| Compound | Space group | Case | Method | Remark | Result |
|---|---|---|---|---|---|
| NH₃* → NH₂* + H* on Mo(110) precovered with 8.0 O/nm² | - | surface cell area 1.12 nm² | RPBE//rev-vdW-DF2 | not checked against measurements | surface reaction energy ΔE, each adsorbate in its own cell -0.08 eV |
| aqueous conversion of C8H5O4⁻ (singlet, protonated at carboxyl O) to C8H5O4⁻ (singlet, closed by a hydrogen bond from an acidic OH to another of its oxygens, protonated at carboxyl O) | - | ligand, in any protonation state: phthalate | LC-ωPBE-D3(BJ)/SMD//B3LYP-D4 with no outer waters | not checked against measurements | standard-state Gibbs free energy change (25 °C) -23.0 kJ mol⁻¹ |
| gaseous MoO⁻ | - | quartet, anion of: molybdenum monoxide | r²SCAN-D4//ωB97X-D3(BJ) | a ground state's spin is unsure | sextet–quartet electronic energy gap, E(sextet) − E(quartet) -0.23 eV |
| amorphous In-Ga-Zn oxide (In:Ga:Zn = 3:1:2) | - | O atom (bonded to 2 In and 1 Ga; 3.18 Å from the defect) at interstitial H (charge +1; as a hydroxyl; nearest metals Zn at 2.5 Å, In at 2.7 Å, Ga at 2.8 Å, Ga at 3.0 Å and In at 3.1 Å) | LAK on r²SCAN geometries | such values missed their lab check; a learned potential made the glass; the structure isn't a minimum in HSE06 | NQCC C_Q for ¹⁷O 5.45 MHz |
| reaction SiF₂ClI(g) → SiFClI(g) + F(g) | - | - | ωB97M-V//ωB97X-D3(BJ) | not checked against measurements | bond cleavage energy at 0 K 6.62 eV |
| a-In–Ga–Zn–O with cation ratio In:Ga:Zn = 2:1:1 | - | Ga atom (bonded to 4 O; 2.48 Å from the defect) at interstitial H (charge +1; as a hydroxyl; nearest metals Ga at 2.5 Å, Zn at 2.6 Å, In at 2.7 Å, Zn at 2.8 Å and In at 3.0 Å) | r2SCAN | not checked against measurements; a learned potential made the glass; includes a lasting rearrangement of the glass; without the cell's charged background, about 0.2 eV higher per unit of positive charge; with the core hole its sign may differ | initial-state gallium 1s core-electron binding energy minus its mean value in the film without defects 0.16 eV; initial-state chemical shift of the Ga 1s XPS binding energy from the same atom's defect-free value 0.39 eV |
| the aqueous cleavage of the Si-O bond of Si(OPO(OH)2)(OSiH3)2-OSiH3 (a cluster model of SiO2) by HF | - | 3 further explicit waters, etchant at 1 mol/L, associative path | LC-ωPBE-D3(BJ)/SMD//B3LYP-D4 | this method missed its lab check | Δ‡G at 25 °C (greatest increase from the reactants or any preceding local minimum) 39.4 kJ mol⁻¹; log10 of the pseudo-first-order Eyring rate constant per bond in s⁻¹ at 25 °C and 1 mol/L etchant 5.9 |
| an isolated pair of neutral Ni and Nb atoms | - | lowest electronic state found, head-on collision, by centre-of-mass energy | scalar-relativistic PBE0 | not checked against measurements | classical turning point at 1 eV 1.691 Å; classical turning point at 3 eV 1.597 Å; classical turning point at 10 eV 1.430 Å; classical turning point at 30 eV 1.239 Å; classical turning point at 100 eV 1.009 Å; classical turning point at 300 eV 0.800 Å |
| HfO2 | Pca21 | interstitial Pd | r²SCAN with HSE06 band edges | a further charge may be stable; a lower state may be missing | upper limit of the stable charge-state range 4 e; lowest thermodynamically stable charge state -4 e |
| a-In–Ga–Zn–O with cation ratio In:Ga:Zn = 3:2:1 | - | In atom (bonded to 5 O at 2.10 to 2.19 Å), defect-free quenched configuration #2 | r²SCAN with semicore states | such values missed their lab check, which had only other elements; a learned potential made the glass | ¹¹⁵In C_Q -205 MHz |
| gas-phase reaction Al(CH3CH(CH3)O)(C2H5)2 → Al(CH3CH(CH3)O)(C2H5) + C2H5 | - | - | optB88-vdW//PBE0-D3(BJ) | not checked against measurements | enthalpy of reaction at 298 K 294.7 kJ mol⁻¹ |
| 3C-silicon carbide | - | interstitial Cr (Crᵢ) | r²SCAN with HSE06 band edges | a lower state may be missing; such peaks were too low in GaN | vertical emission energy for radiative electron capture by the +2 state 1.07 eV |